Computed values

Compound; Case; Theory; Remark; Result
bare (110)-oriented molybdenum surface; "Cl atom (in Cl4W; bonded to W, and to 3 Mo of the surface) of the adsorbed product of the step WCl5 → WCl4* + Cl*, 0.89 nm⁻² coverage"; r2SCAN on r2SCAN+rVV10 geometries; the product may have lower forms; "Bader charge of Cl (ground state) -0.64 e; Bader charge of Cl (with the core hole, counting its charge) -0.11 e; adsorbate's gain of Bader electrons with the core hole (which overstates the charge transfer) 0.63"
initially bare anatase TiO2(101), after adsorbing 1.7 HBr per nm²; 1.16 nm² cell; RPBE//r2SCAN+rVV10; -; shift of the vacuum level from the unmodified surface (against the potential deep in the slab) 0.58 eV
polar orthorhombic (Pca21) HfO2 with Si on 6.25% of the cation sites, with the dopants filling adjacent cation planes in turn, normal to the polar phase's c axis; stress-free, Hf30Si2O64 cell, uniform polarization reversal with oxygen crossing the cation planes, through Pbcm; r2SCAN+rVV10; -; "volume per cation site (at the transition state) 32.06 Å³; calculated band gap (at the transition state) 4.68 eV"
bare NiSi(010), in the setting Pnma, whose b is the shortest axis; O atom (bonded to H and C, and to Ni of the surface) of intact adsorbed HCOOH, coverage 0.89 per nm²; r2SCAN on r2SCAN+rVV10 geometries; "the thin slab distorts; the surface is metastable, as it has a lower form"; "Bader charge of O (ground state) -1.17 e; Bader charge of O (with the core hole, counting its charge) -0.79 e; adsorbate's gain of Bader electrons with the core hole (which overstates the charge transfer) 0.45"
CH3NC(CH3)NCH* fragmentation step giving CH3CNCH3* + HCN* on an Ru(10-11) slab; -; RPBE//rev-vdW-DF2; -; activation barrier from the adsorbed reactant 0.83 eV
Ge-Te hydrolysis step in acidic wet etching of GeTe (modeled by the GeH2(OH)-TeGeH3 cluster) with aqueous H3O⁺; 3 further explicit waters, etchant at 1 mol/L, a second alternative to the lowest path found, direct path with no adduct; r2SCAN-D4/SMD//B3LYP-D4; "this method missed its lab check; the vibrations don't confirm a saddle; probably too high, as the hydronium must stay beside the bond"; Gibbs energy barrier at 25 °C (largest rise from the reactants or any minimum reached first) 103.9 kJ/mol
Si3Ge in the P-4m2 structure with 2.08% substitution of Ge by Bi (2.5×10²⁰ cm⁻³); chemically ordered alloy, periodic neutral impurities, r2SCAN lattice of the undoped host, spin-orbit coupling neglected; r2SCAN; "not checked against measurements; the sampled k-points may miss some valleys"; Fermi level above the conduction band edge 0.262 eV
Si–C bond cleavage in Si(OH)3-CH2SiH3 (SiC or SiCO cluster model) via acid hydrolysis with H3O⁺ in water; 1 further explicit water, etchant at 1 mol/L, an alternative to the lowest path found, direct path with no adduct; ωB97M-V/C-PCM//B3LYP-D4; "this method missed its lab check; with so few waters the separated reactants lie too high, so the etchant seems too reactive"; Gibbs energy barrier at 25 °C (largest rise from the reactants or any minimum reached first) 143.1 kJ/mol
amorphous In-Ga-Zn-O (In:Ga:Zn = 1:1:2); "In atom (neighbours O at 2.07, 2.16, 2.17, 2.26 and 2.26 Å; nearest metal Ga at 2.91 Å; 3.69 Å from the defect) at an O vacancy holding one H (charge 0; as H on metal; the missing O was bonded to 1 In and 2 Zn; nearest metals Zn at 1.8 Å, Zn at 2.2 Å, Zn at 2.8 Å, In at 3.0 Å and Zn at 3.3 Å)"; LAK on r2SCAN geometries; "a learned potential made the glass; it may ionize in a larger cell; this form is never the stable one in HSE06"; "net s spin on the atom (in its PAW sphere) 0.033 electrons; net p spin on the atom (in its PAW sphere) 0.027 electrons; net d spin on the atom (in its PAW sphere) 0.009 electrons"
first TS of Si-O cleavage (SiO2 cluster model Si(OSiH3)2F-OSiH3, etchant H3PO4 with H3O⁺, aqueous); "3 further explicit waters, etchant at 1 mol/L, its parts already together, associative path; at this point: Si-O forms"; ωB97M-V/SMD//B3LYP-D4; -; "Si-O Wiberg bond order (bond to the leaving group) 0.77; intrinsic atomic orbital charge on the central Si 1.95 e; intrinsic atomic orbital charge on the leaving O -1.00 e; Si-O Wiberg bond order (forming bond) 0.18"
Si2N2O in the amorphous state; reaction Si-O + HCl → Si-Cl + H-O of one molecule with one Si-O bond, single typical site: bond length 1.6 Å, Si under attack with 3 O and 1 N neighbors, departing O with 2 Si neighbors and a bond angle of 145°; r2SCAN+rVV10; "a learned potential made the glass; other bonds change too; the attacked bond doesn't fully break"; "zero-point correction to the transition-state energy (relative to the free gas and the empty glass) 0.15 eV; zero-point correction to the reaction energy (from the free gas and the empty glass) 0.16 eV"
InGaZnO4 quenched into the amorphous state at 270 K ps⁻¹; "Ga atom (neighbours O at 1.78, 1.86 and 1.90 Å; H at 1.60 Å; nearest metal Zn at 3.02 Å; 1.6 Å from the defect) at an O vacancy holding one H (charge +1; as H on metal; the missing O was bonded to 2 In and 2 Ga; nearest metals Ga at 1.9 Å, In at 2.2 Å, Ga at 2.6 Å, In at 2.8 Å and In at 3.5 Å)"; HSE06 ΔSCF on r2SCAN geometries; "not checked against measurements; a learned potential made the glass; without the cell's charged background, about 0.2 eV higher per unit of positive charge"; core-level Ga 2p binding-energy shift (relative to its element's mean in the defect-free film) -0.44 eV